GaRu3NiY4 in Cm by r2SCAN -> density of states within about 0.4 eV of the Fermi level 0.731 states/eV per atom, energy of mixing from Y4Ni4Ga and Y4Ru4Ga in the C2/m structure -8.919 meV/atom
Sn2Ge2S6SeTe in Cm by LDA (remark: doubtful: it includes the strain energy of another functional's geometry) -> formation energy -0.42 eV per atom